Simulation summary

- C16H14N2O3S2 in P-1: r²SCAN+rVV10 average net Bader charge per C atom 0.14 e, average net Bader charge per H atom 0.07 e, average net Bader charge per O atom -1.32 e, average net Bader charge per N atom -1.29 e, average net Bader charge per S atom 1.66 e
- trigonal Tm2O2S in P-3m1, No. 164: DFT (r2SCAN) mh* (ab plane) 0.72 m₀, hole effective mass along c 6.3 m₀
- CsKPdTe2 in Imm2: r²SCAN+rVV10 shifted to the HSE06 gap index of refraction along a at a wavelength of 589 nm 4.48, nb(589 nm) 3.23, refractive index nc at 589 nm 2.28
- monoclinic LiPbLaSe3 in P2_1/m, No. 11: r²SCAN+rVV10 E(VB) − E(VB−1) 0.22 eV
- triclinic Mn5W(PO4)6 in P1, No. 1: r²SCAN+U shifted to the HSE06 gap static refractive index n(0) 1.89, electronic contribution to the dielectric constant 3.56, index of refraction n for 589 nm light 2.09, optical birefringence (λ → ∞) 0.071, Δn at 589 nm 0.216, photon energy at which the direct absorption coefficient reaches 1 μm⁻¹ 1.95 eV
- monoclinic KAg3Se2 in C2/m, No. 12: DFT (r2SCAN) electric field gradient (EFG) Vzz at potassium nuclei 0.87 ×10²¹ V/m², ηQ(K) 0.86, magnitude of e²qQ/h at the K site 1.27 MHz, highest nuclear quadrupole resonance frequency of potassium 0.710 MHz
- cubic PdSb2 in Pa-3, No. 205: DFT (r2SCAN) average net Bader charge per Pd atom -0.53 e, average net Bader charge per Sb atom 0.27 e
- monoclinic NaInGeS3 in P2_1/m, No. 11: hybrid DFT (HSE06) calculated minimum direct band gap 1.87 eV, calculated band gap including spin-orbit coupling 1.69 eV
- monoclinic Li5V(PO4)2F2 in P2_1/c, No. 14: r²SCAN+U stiffness coefficient c46 0.6 GPa
- orthorhombic MgCu14Ga in Amm2, No. 38: DFT (r2SCAN) ħω_p 6.58 eV, vF,rms 8.04 ×10⁵ m/s, product of resistivity and mean free path 9.89 ×10⁻¹⁶ Ω m², lowest plasma frequency ωp 6.57 eV, largest principal value of ωp 6.60 eV, best-axis ρλ 9.85 ×10⁻¹⁶ Ω m²
- tetragonal VMnIr2 in P4/mmm, No. 123: DFT (r2SCAN) mean atomic volume 13.6 Å3/atom
- tetragonal Ag3Br4 in I4_1/amd, No. 141: r²SCAN+rVV10 first-neighbor distance r(Ag–Br) 2.63 Å
- La2Cu3AgGe4 in P-4m2: DFT (r2SCAN) mean atomic volume 18.8 Å3/atom
- triclinic Mg2ZnSi2 in P-1, No. 2: DFT (r2SCAN) ΔHf -0.03 eV per atom
- monoclinic Mg2Pd5 in C2/c, No. 15: DFT (r2SCAN) ħω_p 4.02 eV, vF,rms 5.32 ×10⁵ m/s, product of resistivity and mean free path 17.1 ×10⁻¹⁶ Ω m², lowest plasma frequency ωp 3.69 eV, largest principal value of ωp 4.20 eV, best-axis ρλ 15.6 ×10⁻¹⁶ Ω m²
- tetragonal K2ReCl5F in I4mm, No. 107: r²SCAN+rVV10 magnetic moment 0.00 μ_B/atom